Computed values

CrPt2O6 [Pmn2_1] was studied in r²SCAN+U, harmonic, where its r2SCAN+U frequency of the lowest zone-center optical mode (imaginary reported as negative) equals 53 cm⁻¹, its ω_max(Γ) (r2SCAN+U, no LO-TO splitting) equals 725 cm⁻¹, its r2SCAN+U frequency of the lowest cell-doubling zone-boundary phonon (imaginary modes listed as negative) equals 34 cm⁻¹, its r2SCAN+U most negative phonon frequency (0 if no imaginary modes) equals 0 cm⁻¹, its highest lattice vibrational frequency from r2SCAN with a Hubbard U correction equals 728 cm⁻¹ and its ⟨ω_ph⟩ (r2SCAN+U) equals 418 cm⁻¹.
Within r²SCAN+U, harmonic, TiOF2 [P-6m2] is found to have a r2SCAN+U frequency of the lowest zone-center optical mode (imaginary reported as negative) of 16 cm⁻¹, an ω_max(Γ) (r2SCAN+U, no LO-TO splitting) of 878 cm⁻¹, a r2SCAN+U frequency of the lowest cell-doubling zone-boundary phonon (imaginary modes listed as negative) of -32 cm⁻¹, a r2SCAN+U most negative phonon frequency (0 if no imaginary modes) of -32 cm⁻¹ and a highest lattice vibrational frequency from r2SCAN with a Hubbard U correction of 986 cm⁻¹.
V2Cd2O7 [P-31m] was studied in r²SCAN+U, harmonic, where its r2SCAN+U frequency of the lowest zone-center optical mode (imaginary reported as negative) equals 58 cm⁻¹, its ω_max(Γ) (r2SCAN+U, no LO-TO splitting) equals 929 cm⁻¹, its r2SCAN+U frequency of the lowest cell-doubling zone-boundary phonon (imaginary modes listed as negative) equals 32 cm⁻¹, its r2SCAN+U most negative phonon frequency (0 if no imaginary modes) equals 0 cm⁻¹, its highest lattice vibrational frequency from r2SCAN with a Hubbard U correction equals 1021 cm⁻¹ and its ⟨ω_ph⟩ (r2SCAN+U) equals 364 cm⁻¹.
Within harmonic phonons (r²SCAN+U, with PBEsol+U's Born charges), CeNaCs2F6 elpasolite is found to have a r2SCAN+U frequency of the lowest zone-center optical mode (imaginary reported as negative) of 51 cm⁻¹, an ω_max(Γ) (r2SCAN+U, no LO-TO splitting) of 458 cm⁻¹, a r2SCAN+U frequency of the lowest cell-doubling zone-boundary phonon (imaginary modes listed as negative) of 43 cm⁻¹, a r2SCAN+U most negative phonon frequency (0 if no imaginary modes) of 0 cm⁻¹, a highest lattice vibrational frequency from r2SCAN with a Hubbard U correction of 458 cm⁻¹ and a ⟨ω_ph⟩ (r2SCAN+U) of 165 cm⁻¹.